Compound; Symmetry; Case; Method; Remark; Ordinary weak-field Hall coefficient at 295 K (negative if electron-like) [×10⁻¹⁰ m³/C]
Ir4Ca3Ge4; #217; r2SCAN structure; LAK + Boltzmann transport with a constant mean free path; the same calculation in r2SCAN missed its lab check; -2.42